Computed values

Q: What does LDA on r2SCAN+rVV10 geometries give for a free-standing (100) slab of polar orthorhombic (Pca21) HfO₂ with 6 cation layers (P ∥ c, 2 × (O → NH) per face, 25 Å² cell) (remark: not checked against measurements; sensitive to the arrangement of H)?
A: The absolute electrostatic potential energy difference between the vacuum regions on either side of the slab is 0.00 eV.